Simulation summary

Task: estimate the GGA-PBEsol result for tetragonal TiNbRu$_{2}$(110) surface [P4/mmm] (film thickness 8.6 Å).
Answer: workfunction 4.54 eV

Q: What does PBE+D3(BJ) give for monoclinic Bi$_{4}$SSe$_{5}$ [C2/m]?
A: The cell parameter a is 19.01 Å, the unit-cell parameter b is 4.119 Å, the unit-cell parameter c is 7.134 Å, the calculated density is 7.567 g/cm^3, the average nearest-neighbour interatomic distance is 2.888 Å and the conventional-cell β is 97.20 deg.